Computed values

Formula	Space group	Method	Remark	Formation energy [eV/atom]	measured
Pt2ZnCdF12	P-1	DFT-PBE	-	-1.70	-
MgF2	Pa-3	DFT-PBE	-	-3.48	MgF2 (sellaite, P42/mnm): formation enthalpy -1124.2 kJ/mol (298 K)
PbPtSTe	R3m	MACE-MPA-0 (machine-learned potential)	-	-0.22	-
InAl3O6	R3	MACE-MPA-0 (machine-learned potential)	-	-2.75	-
HfZrPbBaO6	I-4	DFT-PBE	doubtful: it includes the strain energy of another functional's geometry	-2.88	-
Zr5CN4	R-3m	DFT (LDA)	doubtful: it includes the strain energy of another functional's geometry	-2.14	-
Fe2Co2Ni	I4mm	DFT-PBE	doubtful: it includes the strain energy of another functional's geometry	0.06	-
Hg3CdSeTe3	P4/mmm	DFT (LDA)	doubtful: it includes the strain energy of another functional's geometry	-0.12	-
TaLi2PO6	R-3	DFT-PBEsol	doubtful: it includes the strain energy of another functional's geometry	-2.44	-
Hg4CoNd	P21/m	DFT-PBE	-	-0.07	-
Pd6TlBBi	P-6	SevenNet-l3i5 (machine-learned potential)	-	-0.17	-
Ru8Fe4B	Fd-3m	DFT-PBE	-	0.33	-